r2SCAN run on (10-10) facet of wurtzite-structure ZnO, bare before replacement of O by 2 Cl at 1.5 nm⁻², recoil ejection of Zn from the surface, kick along the outward normal to Zn, 2 Zn-O and 2 Zn-Cl bonds to the surface, 2.85 Å below the highest atom, 1.34 nm² cell at 0 K (remark: not checked against measurements) finished: single-point removal energy of neutral Zn with no geometry optimization = 7.13 eV
r²SCAN+rVV10//rev-vdW-DF2 run on Ru(cymene)(chd) adsorbed on Ru(0001) precovered with 5.7 CO per nm², 1.59 nm² cell, chd: 1,3-cyclohexadiene, cymene: p-cymene (remark: the same calculation in rev-vdW-DF2 missed its lab check on clean surfaces) finished: adsorption energy ΔE_ads (exothermic negative) = -2.56 eV, shift in adsorption energy vs. the clean surface (positive if weaker) = -0.22 eV
r2SCAN run on wurtzite aluminum nitride, substitutional Ir impurity at the Al site (IrAl), total magnetization (μB): 2 for q = 0, 3 for q = -1 (remark: such energies were too low in their lab check) finished: E_em^vert (e⁻ capture, initial q = 0) = 1.28 eV, vertical defect-to-conduction-band transition energy, initial charge -1 = 3.10 eV, classical (Franck-Condon) emission energy for radiative hole capture at charge -1 = 1.81 eV, Franck-Condon photoionization energy for hole release from charge 0 = 3.62 eV
r2SCAN run on iridium oxide (IrO2) [P42/mnm], migration of the B interstitial, highest TS for [001] diffusion, B–O coordination number 4 finished: Bader charge on B = 2.23 e, Bader atomic volume of boron = 1.7 Å³
binary-encounter-Bethe (BEB) theory on G0W0 levels//ωB97X-D3(BJ) run on gaseous NHiPr, name: isopropylaminyl radical (remark: not checked against measurements) finished: total electron-impact ionization cross section at 100 eV = 10.7 Å², total electron-impact ionization cross section at 200 eV = 8.53 Å², total electron-impact ionization cross section at 500 eV = 5.01 Å², total electron-impact ionization cross section at 1000 eV = 3.03 Å²
rev-vdW-DF2 run on atomic Cl adsorbed on Co/Si-terminated CoSi(100) precovered with 3.4 N(CH3)2 per nm², 1.17 nm² cell finished: net adsorbate charge (Bader partitioning of the electron density) = -0.59 e, change in surface work function after adsorption = 0.41 eV, harmonic ν_max of the adsorbate = 231 1/cm
rev-vdW-DF2 run on decomposition SiBr3N(CH3)2* → N(CH3)2* + SiBr3* on MoSi2(110) (tetragonal, Mo/Si-terminated) (remark: not checked against measurements; an adsorbate has partly split) finished: reaction energy at infinite separation of the adsorbed species = -0.19 eV
ωB97M-V//ωB97X-D3(BJ) run on gaseous V(SiH3)3, name: tris(silyl)vanadium (remark: not checked against measurements; spin-contaminated) finished: VDE of the anion after isomerisation = 3.39 eV
LAK on r²SCAN geometries run on ZnSe (F-43m) at 6.25% Al occupancy of the Zn site (1.4×10²¹ Al atoms per cm³), periodic dopants in the neutral charge state, lattice vectors of the r2SCAN-relaxed undoped host, spin-orbit effects omitted (remark: not checked against measurements) finished: calculated band gap of the pristine host = 2.324 eV
rev-vdW-DF2 run on surface reaction cyclo[CH(O)CHCHCH2CHCH](ads) → cyclo[CH(O)CHCHCHCHCH](ads) + H(ads) on Rh(100) (remark: this method missed its lab check) finished: forward activation barrier from the adsorbed reactant = 0.50 eV
PBEsol on r²SCAN geometries run on added Si atom in a-Ru50Zr50, optimized from starting points in the largest free-volume pockets, avg. over sites (remark: not checked against measurements; a learned potential made the glass; some hops don't start from their lowest state) finished: solution energy at the transition state of the lowest-barrier hop (bulk Si reference) = -0.34 eV
r2SCAN run on diniobium nitride (Nb2N) [P-31m], substitutional Os impurity at the N site (OsN), lowest of the nonequivalent sites, elemental-reference or zero-vacancy-energy bounds for the rich limits, equilibrium with other compounds disregarded (remark: not checked against measurements) finished: Os impurity formation energy in the Nb-rich limit, referenced to bulk Os = 4.38 eV, Os impurity formation energy in the N-rich limit, referenced to bulk Os = 7.53 eV
LDA run on polar orthorhombic (Pca21) ZrO2 with N on 1.56% of the anion sites and H on 1.56% of the anion sites, stress-free, Zr32O62NH cell, single domain, axis 1 the long one and 3 along the polarization as counted from fluorite (remark: not checked against measurements) finished: piezoelectric tensor component d33 = -2.9 pm/V, piezoelectric tensor component d31 = -0.6 pm/V, piezoelectric tensor component d32 = -3.0 pm/V, piezoelectric tensor component d15 = -1.8 pm/V, piezoelectric tensor component d24 = 8.6 pm/V, effective piezoelectric coefficient d33,f of a clamped film along c = -4.17 pm/V
HSE06 run on A-lanthanum oxide, substitutional Cr impurity at the La site (CrLa), q = 0, S = 3/2, approximate Cs symmetry finished: total chromium spin population = 2.79 electrons, total lanthanum spin population = 0.03 electrons, total oxygen spin population = 0.18 electrons
ωB97M-V/SMD//B3LYP-D4 run on the aqueous cleavage of the In-O bond of In(OH)2(H2O)-OZn(OH)(H2O)2 (a cluster model of an oxide of In, Ga, Zn or Sn, such as IGZO or ITO) by HCl, 3 further explicit waters, etchant at 1 mol/L, its parts already together, a path on which the metal first binds the new group (remark: this method missed its lab check; includes the metal's uptake of water; the metal may hold too few waters; forms with a further bridge, which can be much lower, were left out) finished: electronic energy of the intermediate (bond intact, new non-water ligand on the metal) relative to separated reactants = -149.4 kJ/mol, ΔE_elec of the In–O bond-breaking transition state TS2 vs. separated reactants = -116.6 kJ/mol
DD-r²SCAN run on α-alumina, substitutional Mg impurity at the Al site (MgAl), total magnetization (μB): 2 for q = +1, 1 for q = 0 (remark: from an extrapolated curve; such values missed their lab check) finished: lattice relaxation energy in charge state +1, starting from the relaxed structure of charge state 0 = 1.60 eV, S_HR in charge state +1, from the geometry of charge state 0 = 26
TASK run on Se-substituted N dangling bond with two Si back-bonds near the Si3N4/polar GaN interfaces, interface 1 between GaN (Ga face, (0001)) and amorphous Si3N4, 5.4 Å into the Si3N4 (remark: one site in one model; a metastable level in HSE06; the defect moves or rebonds away from this site; the same calculation in HSE06 missed its lab check) finished: (+2/+1) charge transition level above the VBM of GaN = 1.38 eV
DD-PBE0 on HSE06 geometries run on cubic yttrium oxide [Ia-3], substitutional N impurity at the O site neighboring a substitutional N impurity at the O site (NO–NO), charge state +3, total spin 1/2, approximate point group C1 finished: total nitrogen spin population = 0.87 electrons, total oxygen spin population = 0.06 electrons, total yttrium spin population = 0.08 electrons
r²SCAN on HSE06 geometries run on hexagonal gallium nitride, substitutional Be impurity at the Ga site neighboring a substitutional In impurity at the Ga site (BeGa–InGa), charge 0, spin 1/2, about C1 symmetry, nucleus: Ga with 4 N at 1.93 to 1.96 Å, 1.94 Å from the atom with the most spin (remark: the isotropic part lacks core polarization; in a test radical the isotropic part was over 25% off the all-electron value) finished: A_iso(⁶⁹Ga) = -96.3 MHz, ⁶⁹Ga anisotropic hyperfine parameter b (A∥ = a + 2b) = -0.41 MHz
HISS run on IGZO (InGaZnO4) [P2/m], substitutional Sn impurity at the Ga site neighboring Zn on the Ga site (SnGa–ZnGa), ordered-cation model, N↑ − N↓ equivalent to 1 μB at q = +1 and 0 μB at q = 0 (remark: from an extrapolated curve; such values missed their lab check) finished: lattice relaxation energy in charge state +1, starting from the relaxed structure of charge state 0 = 1.12 eV, S_HR in charge state +1, from the geometry of charge state 0 = 36
LAK on r²SCAN geometries run on a-In–Ga–Zn–O with cation ratio In:Ga:Zn = 1:4:1, O atom (bonded to 2 Ga and 1 Zn; to 1 In and 2 Ga without the defect; 1.70 Å from the defect) at interstitial H (charge -1; as a hydroxyl; nearest metals Ga at 2.4 Å, In at 2.4 Å, Ga at 2.5 Å, Zn at 2.6 Å and Ga at 2.7 Å) (remark: such values missed their lab check; a learned potential made the glass; metals trap two of the electrons, and in HSE06 such forms are almost never as stable as charge +1) finished: C_Q (e²qQ/h) of ¹⁷O = 3.18 MHz
PBE0-D3(BJ)/SMD//B3LYP-D4 run on the aqueous cleavage of the Si-O bond of Si(CH3)2(OH)-OSi(OH)3 (a cluster model of a low-k organosilicate) by H3PO4 with H3O⁺, 3 further explicit waters, etchant at 1 mol/L, its parts already together, associative path (remark: this method missed its lab check) finished: ΔG‡(25 °C, largest rise from reactants or any earlier minimum) = 95.9 kJ/mol, log₁₀(k_TST/s⁻¹) per bond (25 °C, [preassociated etchant] = 1 M) = -4.0
r²SCAN+rVV10 run on fluorinated (-111)-oriented slab of monoclinic ZrO2 with 18.0 × 10¹⁴ fluorine atoms per cm², reaction Zr(OH)4* → Zr vacancy + Zr(OH)4(g) at a top Zr atom (originally bonded to 6 F; already out on the surface, 6.4 Å from its lattice site), after surface restructuring, in a cell of 1.33 nm² (remark: not checked against measurements; a state may be metastable; the surface has many rebuilt forms, and lower ones may exist; the surface is metastable, as it has a lower form) finished: energy cost of releasing the etch product from the surface into the gas phase = 3.95 eV
PBEsol ΔSCF on r²SCAN+rVV10 geometries run on adsorbate-free Ge(100) with buckled Ge-Ge dimers in a p(2×2) arrangement, Zn atom (bonded to 2 Ge of the surface) of the adsorbed product of the step ZnEt* → Zn* + Et* (earlier: ZnEt2 dissociates at its bond to Et), coverage 0.78 × 10¹⁴ cm⁻² (remark: not checked against measurements; the product may have lower forms) finished: ΔE_B(Zn 2p3/2) relative to Zn bonded to 2 C in gas-phase DEZ = -1.58 eV
r²SCAN+rVV10 run on NO adsorbed on bare In0.5Ga0.5As(110), coverage 0.69 per nm², intact (remark: the alloy is an ordered stand-in; a bond of the surface opens) finished: energy cost of deforming the surface to its adsorbed geometry = 2.05 eV, adsorbate deformation energy = 2.02 eV, adsorbate-slab interaction energy, excluding deformation energies = -4.58 eV, non-local dispersion part of the adsorption energy = -0.12 eV, zero-point energy change upon adsorption (ΔZPE) = 0.05 eV, highest-frequency harmonic mode of the adsorbate = 872 1/cm
rev-vdW-DF2 run on surface reaction CH3OH_ads → CH3O_ads + H_ads on Mo(110) with 7.1 × 10¹⁴ cm⁻² of preadsorbed CO, A = 1.12 nm² (remark: not checked against measurements) finished: reaction energy at infinite separation of the adsorbed species = -1.07 eV
r²SCAN-D4/SMD//B3LYP-D4 run on reaction H2O2 + Si(OH)3(Ge(GeH3)3) → H2O + Si(OH)3(OGe(GeH3)3) in aqueous solution, 1 mol dm⁻³ in pure water, undissociated forms, no explicit solvent (remark: checked against only a few measurements) finished: reaction Gibbs energy Δ_rG at 25 °C = -442.6 kJ/mol
RPBE on r²SCAN geometries run on cobalt disilicide (CoSi2) [Fm-3m], Os diffusion via vacancies, occupying the Co lattice site, associated with a missing Co atom (remark: not checked against measurements; the host rearranges differently round the pair and the lone vacancy) finished: impurity–vacancy binding energy (positive if attractive) = 0.17 eV
binary-encounter-Bethe (BEB) theory on G0W0 levels//ωB97X-D3(BJ) run on gaseous Rh(C4H6), name: (butadiene)rhodium (remark: not checked against measurements) finished: ⟨σ_ion v⟩ for Maxwellian electrons at kT_e = 2 eV = 2e-15 m³/s, ⟨σ_ion v⟩ for Maxwellian electrons at kT_e = 3 eV = 9.8e-15 m³/s, ⟨σ_ion v⟩ for Maxwellian electrons at kT_e = 5 eV = 4.3e-14 m³/s, ⟨σ_ion v⟩ for Maxwellian electrons at kT_e = 10 eV = 1.7e-13 m³/s
rev-vdW-DF2 run on Al(CH3)2Cl(ads) on (Al,Sc)-terminated Al3Sc(111) (Sc precoverage = 10.3 atoms/nm²), A = 1.16 nm² (remark: the surface itself rearranges; the program warned about an electronic state; an adsorbed state may be short-lived; it may split as it lands) finished: minimum adsorbate–surface Al–Sc distance = 2.72 angstrom, minimum adsorbate–surface C–Sc distance = 2.32 angstrom, minimum adsorbate–surface Cl–Sc distance = 2.47 angstrom, d_Al–C of the adsorbed species = 2.13 angstrom, d_Al–Cl of the adsorbed species = 2.47 angstrom
PBEsol run on layered hexagonal (held flat) GaN with Li on 12.5% of the cation sites and Si on 25% of the cation sites, stress-free, one quasi-random Ga30Si12Li6N48 cell (remark: not checked against measurements) finished: unit-cell dimension a = 3.300 angstrom, cell parameter c = 4.433 angstrom
r2SCAN run on RhAl (CsCl prototype), Σ3 (111)[1-10] symmetric tilt grain boundary, Cr on Rh site, 1 solute atom per 0.61 nm² (remark: not checked against measurements) finished: impurity segregation energy at the most favourable site with respect to a substitutional lattice site in bulk RhAl (negative = exothermic) = -0.46 eV